Calculated properties

Q: What does harmonic transition-state theory on rev-vdW-DF2 give for the reaction CH3CH* → CH3C* + H* on Al/Ir-terminated IrAl(110) (remark: this method missed its lab check on barriers)?
A: The log10 of the rate constant of the forward reaction in s⁻¹ at 200 °C is 8.1, the log10 of the rate constant of the forward reaction in s⁻¹ at 300 °C is 8.9, the log10 of the rate constant of the forward reaction in s⁻¹ at 400 °C is 9.6 and the common logarithm of the rate constant of the back reaction in s⁻¹ per site, at 300 °C and unit coverages is 2.2.

Q: What does CCSD(T)//PBE0-D3(BJ) give for the gas-phase reaction MoCl5(PMe3) → MoCl5 + PMe3?
A: The ΔH_diss(298 K) of the bond is 142.9 kJ mol⁻¹.

Q: What does r²SCAN+rVV10 give for an inhibitor layer of benzotriazole (bound by benzotriazole + OH* → C6H4N3* + H2O) on methylated a-SiO₂ (SiOCH model) with 2.8 Si-CH₃ and 1.4 OH per nm² (1.45 nm² periodic slab model) (remark: this method missed its lab check on layers' densities and losses; another form might fill its gaps; one patch of a glass that a learned potential made; the full layer is unfavourable at 200 °C and 100 Pa; the slab may have a lower form; this layer may not form)?
A: The incremental reaction energy per molecule from 0 to 0.7 molecules per nm² is 0.33 eV and the incremental reaction energy per molecule from 0.7 to 1.4 molecules per nm² is 1.65 eV.

Q: What does binary-encounter-Bethe (BEB) theory on Hartree-Fock orbitals with an ωB97M-V threshold give for gaseous B(CH2SiMe3)Cl2 (name: dichloro(trimethylsilylmethyl)borane) (remark: not checked against measurements)?
A: The total EI cross section (12 eV) is 0.228 Å², the total EI cross section (15 eV) is 2.02 Å², the total EI cross section (20 eV) is 7.19 Å², the total EI cross section (30 eV) is 14.6 Å², the total EI cross section (50 eV) is 20.6 Å² and the total EI cross section (70 eV) is 21.7 Å².

Task: estimate the ωB97M-V/SMD//B3LYP-D4 result for the aqueous cleavage of the Si-Cl bond of Si(SiH3)3-Cl (a cluster model of silicon after a halogen's etch) by water (helped by NH4⁺) (1 M etchant, +3 explicit H2O, direct reaction, no adduct formed) (remark: this method missed its lab check).
Answer: E_elec(RC) rel. to isolated reactants -34.3 kJ mol⁻¹, electronic energy of the transition state relative to the separated reactants (Si-O forms, Si-Cl breaks and H transfer) -15.7 kJ/mol and electronic energy change from the isolated reactants to the product complex -44.7 kJ mol⁻¹

Q: What does B2GP-PLYP-D3(BJ)//ωB97X-D3(BJ) give for the AlCl₂⁻ + O dissociation channel of electron attachment to an isolated AlOCl₂ molecule (remark: not checked against measurements)?
A: The 0 K thermochemical threshold energy is 2.24 eV.

Task: estimate the r²SCAN+rVV10//rev-vdW-DF2 result for CpH adsorbed on Al/Ni-terminated NiAl(110) (remark: the same calculation in rev-vdW-DF2 missed its lab check).
Answer: E_ad (negative = bound) -0.94 eV and formation energy relative to CH₄(g) and H₂(g) 5.83 eV

Q: What does HSE06-D3//r²SCAN+rVV10 give for HfCp(NMe2)3 adsorbed on hydroxylated hexagonal La2O3(0001), with 10.0 OH per nm² (non-dissociative adsorption, θ = 0.83 nm⁻²) (remark: not checked against measurements; one of several forms of this termination; the surface is metastable, as it has a lower form)?
A: The energy of adsorption, negative when adsorption is favorable is -1.60 eV.

Q: What does ωB97M-V//PBE0-D3(BJ) give for gaseous RuH2(PF3)4?
A: The electronic ground-state spin multiplicity is 1.

Q: What does r²SCAN ΔSCF give for a Zn atom (neighbours O at 1.94, 1.94, 2.00 and 2.14 Å; nearest metal Zn at 2.90 Å; 3.81 Å from the defect) at interstitial H (charge +1; as a hydroxyl; nearest metals Zn at 2.3 Å, Zn at 2.4 Å, Zn at 2.4 Å, Zn at 2.6 Å and Zn at 2.6 Å) in indium zinc oxide (amorphous, 1 In per 3 Zn) (remark: not checked against measurements; a learned potential made the glass; without the cell's charged background, about 0.2 eV higher per unit of positive charge)?
A: The Zn 2p BE shift vs. mean Zn BE of the defect-free film is 0.33 eV.

Task: estimate the rev-vdW-DF2 result for CH3C(CH3)N adsorbed on Ni(111) (remark: this method missed its lab check).
Answer: formation energy w.r.t. CH₄(g) + NH₃(g) + H₂(g) 1.75 eV

Task: estimate the LC-ωPBE-D3(BJ)/SMD//B3LYP-D4 with no outer waters result for the reaction of [Zr(OH)₄(H₂O)₂] with C₃H₆O₃ in water to give [Zr(C₃H₄O₃)(OH)₂(H₂O)₃] and H₂O (ligand, in any protonation state: L-lactate) (remark: not checked against measurements, and ωB97M-V/SMD's mean absolute error on binding constants is 8.1 log units).
Answer: decadic logarithm of K_eq at 25 °C 5.4

Task: estimate the B2GP-PLYP-D3(BJ)//ωB97X-D3(BJ) result for the gas-phase dissociative ionization e⁻ + Hdmae → dmae + H⁺ + 2 e⁻ (parent molecule: 2-dimethylaminoethanol, dmae: 2-dimethylaminoethoxyl radical) (remark: this method's mean absolute error is over its lab check's limit).
Answer: 0 K thermochemical threshold energy 18.00 eV

Task: estimate the r²SCAN+rVV10 result for a freestanding HfO₂ membrane with (101) faces and 6 cation layers, derived from the tetragonal P42/nmc polymorph (2 Sm on Hf sites and 1 O vacancy per 45 Å² cell, dopants in the innermost layers, clean surfaces, indices of the 3.6 × 3.6 × 5.2 Å bulk cell) (remark: not checked against measurements; the doped film is only metastable).
Answer: ECN_av(Sm) 7.45, average bond length d_avg at the Sm site 2.357 angstrom, average net Bader charge per Sm atom 2.15 e, smallest samarium–samarium spacing 3.53 angstrom, distance from the O vacancy to the nearest Sm atom 4.05 angstrom and change in bond vectors far from the dopant atoms (mean) 0.15 angstrom

Q: What does r²SCAN with HSE06 band edges give for a B atom occupying a Hf lattice site (B_Hf) in ordered Hf₀.₅Zr₀.₅O₂ (Cmmm) (Δμ_i = 0 for all elements, relative to the elemental phases) (remark: not checked against measurements)?
A: The defect formation enthalpy with the Fermi energy at midgap is 6.31 eV and the q minimizing the formation energy E_f(q) at E_F = E_g/2 above the VBM is -1 e.

Q: What does HSE06 + Boltzmann transport with a constant mean free path give for tantalum nickel phosphide (TaNiP₂) (Pnma) (crystal structure from r2SCAN, cell edges b, a, c in order of increasing length) (remark: the same calculation in r2SCAN missed its lab check)?
A: The 295 K ordinary Hall coeff. (low field, B along a, − for electrons, + for holes) is 12.2 ×10⁻¹⁰ m³/C, the ordinary low-field Hall coefficient R_H for B ∥ b at 295 K (negative for electrons) is 4.13 ×10⁻¹⁰ m³/C, the low-field ordinary R_H (295 K, H ∥ c) is 1.69 ×10⁻¹⁰ m³/C and the orientationally averaged weak-field ordinary Hall coefficient at 295 K is 6.00 ×10⁻¹⁰ m³/C.

Q: What does harmonic transition-state theory on r²SCAN+rVV10//rev-vdW-DF2 give for the reaction cyclo[C(CH2CH3)(SiCl)CHCHCHCH]* → (EtCp)* + SiCl* on Ni/Si-terminated NiSi(111) (remark: the same calculation in rev-vdW-DF2 missed its lab check on barriers; the surface itself rearranges)?
A: The log10 of the rate constant of the forward reaction in s⁻¹ at 200 °C is 6.2, the log10 of the rate constant of the forward reaction in s⁻¹ at 300 °C is 7.5 and the log10 of the rate constant of the forward reaction in s⁻¹ at 400 °C is 8.4.

Task: estimate the scalar-relativistic LDA result for an isolated neutral Cr–Cs atom pair (lowest state identified, atoms colliding head-on, vs. initial relative kinetic energy) (remark: not checked against measurements).
Answer: apsis of the collision at 1 eV 2.156 angstrom, apsis of the collision at 3 eV 1.955 angstrom, apsis of the collision at 10 eV 1.682 angstrom, apsis of the collision at 30 eV 1.414 angstrom, apsis of the collision at 100 eV 1.118 angstrom and apsis of the collision at 300 eV 0.866 angstrom

Q: What does r2SCAN give for a Pd interstitial defect (Pdᵢ) in zirconium oxide (ZrO₂) (P4₂/nmc)?
A: The shortest Pd–O bond length, q = 0 is 2.22 angstrom.

Task: estimate the PBEsol result for tetragonal (P42/nmc) ZrO2 with Sc on 12.5% of the cation sites and Ta on 12.5% of the cation sites (stress-free, one quasi-random Zr24Sc4Ta4O64 cell) (remark: not checked against measurements).
Answer: minimum pseudocubic lattice parameter 5.051 angstrom, length of the middle pseudocubic axis 5.060 angstrom and longest pseudocubic lattice parameter 5.175 angstrom

Q: What does transition-state theory on r²SCAN+rVV10 give for tetrakis(dimethylamido)hafnium adsorbed on a full inhibitor layer of acetylacetone (enol) (bound by Hacac → C5H7O2* + ½ H2; 2.5 per nm²) on clean ruthenium (0001) surface (1.57 nm² supercell, gas pressure 10 Pa) (remark: not checked against measurements; with estimated vibrations)?
A: The common logarithm of the fraction of sites occupied by the intact molecule at equilibrium at 250 °C, disregarding reactions is -6.7.

Q: What does HSE06 on r²SCAN geometries give for an H atom (neighbours In at 1.71 Å (which has 3 O); nearest O at 3.06 and 3.21 Å) at an O vacancy holding two H (charge 0; as two H on metals; the missing O was bonded to 2 In and 1 Zn; nearest metals In at 2.1 Å, In at 2.5 Å, Zn at 2.5 Å, Zn at 2.6 Å and Zn at 3.7 Å) in amorphous InGaZnO4 of low density (4.75 g/cm³) (remark: such values missed their lab check, which had only other elements; a learned potential made the glass)?
A: The C_Q (e²qQ/h) of ²H is 0.063 MHz and the asymmetry parameter η of the electric field gradient tensor is 0.05.

Task: estimate the rev-vdW-DF2 result for a single silver atom substituted into the palladium lattice 2.3 Å beneath the (111) face.
Answer: h_Ag above the clean-surface top atomic plane -2.23 angstrom, Δr(Ag) relative to the lattice site 0.03 angstrom, distance between Ag and the closest Pd atom 2.77 angstrom, net Bader charge of Ag 0.14 e and maximum displacement of the host atoms 0.04 angstrom

Q: What does scalar-relativistic ωB97M-V give for an isolated neutral Be–Tc atom pair (zero of energy at infinitely separated atoms, lowest electronic state obtained) (remark: not checked against measurements)?
A: The interaction energy ΔE_int at 0.35 Å is 1028.5 eV, the interaction energy ΔE_int at 0.4 Å is 723.5 eV, the interaction energy ΔE_int at 0.45 Å is 521.0 eV, the interaction energy ΔE_int at 0.5 Å is 384.1 eV, the interaction energy ΔE_int at 0.6 Å is 221.4 eV and the interaction energy ΔE_int at 0.7 Å is 133.3 eV.